Simulation summary

HSE06 run on Ga₂SiZr (P4/mmm) finished: K0 = 109 GPa
PET-MAD-S 1.6 (machine-learned potential) run on Al₃GaInSb₅ (R3m) finished: K0 = 48 GPa
GGA-PBEsol run on MoNi₃ (Pm-3n) finished: K0 = 253 GPa
GGA-PBEsol run on HfN₂Zr (Pmma) finished: K0 = 272 GPa
HSE06 run on AlNbRh₂ (P4/mmm) finished: K0 = 235 GPa
GGA-PBEsol run on Fr2LuAgI6 (Fm-3m) finished: K0 = 23 GPa
r²SCAN run on AlInS₂ (C2/c) finished: K0 = 22 GPa
HSE06 run on In2AlNAs2 (P3m1) finished: K0 = 78 GPa
LDA run on Sn4Se2STe (Cmmm) finished: K0 = 58 GPa
PET-OMAD-S (machine-learned potential) run on MgTaPt2 (Pmm2) finished: K0 = 190 GPa
HISS run on AlCuV₂ (P4/mmm) finished: K0 = 174 GPa
vdW-DF3-opt2 run on AgCsTe (P-6m2) finished: K0 = 26 GPa
GGA-PBEsol run on Zr4TiNb3Ge4 (I-42m) finished: K0 = 153 GPa
HSE06 run on HfTiNbN3 (I4mm) finished: K0 = 294 GPa
PET-OMAD-S (machine-learned potential) run on BaHInSi (P3m1) finished: K0 = 46 GPa
MACE-MPA-0 (machine-learned potential) run on CoNi₂Y₃ (P4/mmm) finished: K0 = 83 GPa
GGA-PBEsol run on Au2Ag (Immm) finished: K0 = 156 GPa
PET-OMat-S+D3(BJ) (machine-learned potential) run on Al₂CaSe₄ (I422) finished: K0 = 38 GPa
GGA-PBEsol run on MgLu2HfO6 (R3) finished: K0 = 148 GPa
GGA-PBEsol run on CdHg₃Se₅Zn (R3m) finished: K0 = 53 GPa
GGA-PBEsol run on LaZr₃ (Cmmm) finished: K0 = 73 GPa
HSE06 run on BaCaLa₄Mg₆ (I4/mmm) finished: K0 = 28 GPa
GGA-PBEsol run on Mo₂PtW (P4₂/mmc) finished: K0 = 301 GPa
PET-OMAD-S (machine-learned potential) run on In₂NP₄Sc₃ (Cm) finished: K0 = 83 GPa
LDA run on AuBiRb₂ (Cmcm) finished: K0 = 21 GPa
PET-MAD-S 1.6+D3(BJ) (machine-learned potential) run on ZnAt2 (P42/nmc) finished: K0 = 21 GPa
GGA-PBEsol run on OsY (P6₃/mmc) finished: K0 = 124 GPa
PET-OMat-S (machine-learned potential) run on Al₃CuRu₂ (Amm2) (remark: doubtful: it relaxed to a cell whose proportions differ from the given one's by over 8%) finished: K0 = 155 GPa
HSEsol run on AlFeMnMo (P4mm) finished: K0 = 250 GPa
PET-OMat-S (machine-learned potential) run on AlBa₃Ga₂La₃Si₃ (C2) finished: K0 = 31 GPa
GGA-PBEsol run on AlGeO₈Sc₃ (Cm) finished: K0 = 138 GPa
HSE06 run on MoRh₂ (Immm) finished: K0 = 302 GPa